First-principles data

Ba<sub>2</sub>F<sub>6</sub>Pb(100) surface (space group Immm), 8.6 Å film by r²SCAN → ionization potential 6.10 eV
LaGa3 (space group C2/m), (100) surface, 10.9 Å film by HSE06 (remark: doubtful: it includes the strain energy of another functional's geometry) → surface energy 0.91 J/m²
Ge<sub>4</sub>Ta<sub>3</sub>Zr<sub>2</sub>(010) surface (space group P2<sub>1</sub>/c), 6.9 Å film by PET-OMAD-S (machine-learned potential) → surface energy 2.25 J/m²
Au<sub>6</sub>Pd<sub>7</sub>Sn<sub>3</sub> (space group P4/mmm), neutral Au-on-Sn antisite (next to 4 Au and 8 Pd), 32-atom cell by MGGAC → density of states within about 0.4 eV of the Fermi level 0.313 states/eV per atom
IrRhW<sub>2</sub>(100) surface (space group I4/mmm), 9.7 Å film by rMS-RPBEl (remark: doubtful: it includes the strain energy of another functional's geometry) → surface energy 3.54 J/m²
InK<sub>2</sub>O<sub>4</sub>Tl (space group P2/m), neutral vacant Tl site, 32-atom cell by BLYP+D3(BJ) → theoretical widest gap near the Fermi level 1.479 eV, theoretical gap between filled and empty levels 0.000 eV
C<sub>7</sub>Hf<sub>3</sub>Nb<sub>3</sub>Ti (space group Cm) by r²SCAN → lattice constant a 5.552 Å, lattice constant b 3.205 Å, lattice constant c 18.36 Å
CuOSSc(100) surface (space group P4/nmm), 12.6 Å film by HSE06 → theoretical smallest direct gap 2.331 eV
A15 GeNb<sub>3</sub>, Na at the Nb position, 1 in 24 by PBEsol → density of states within about 0.4 eV of the Fermi level 0.934 states/eV per atom
Ge<sub>2</sub>LaPd<sub>4</sub> (space group P4<sub>2</sub>/mnm) by PBEsol → theoretical band gap 0.00 eV
Au<sub>3</sub>PdSr<sub>4</sub>Zn<sub>4</sub> (space group Pm) by HSE06 → theoretical band gap 0.00 eV
Nb5Si3 (space group Fmmm), Pd substituting for Si (9-fold site), 1 in 12 by r2SCAN+rVV10 (remark: doubtful) → substitution energy 2.02 eV
CHfN<sub>2</sub>Nb<sub>2</sub>(110) surface (space group I4mm), 4.4 Å film by r2SCAN+SOC (remark: doubtful: it includes the strain energy of another functional's geometry) → surface energy 1.52 J/m²
CF<sub>2</sub>Y<sub>2</sub>, (11-20) slab, about 7 Å thick (on the ordered crystal's own axes) by PBEsol → theoretical band gap 1.25 eV
Ag3CuF8 (space group R-3m), neutral Ag interstitial, 24-atom cell by r²SCAN → largest shift of a host atom 0.332 Å
Nb<sub>2</sub>Pt<sub>5</sub>Rh<sub>5</sub>(100) surface (space group C2/m), 10.4 Å film by HISS → work function 4.54 eV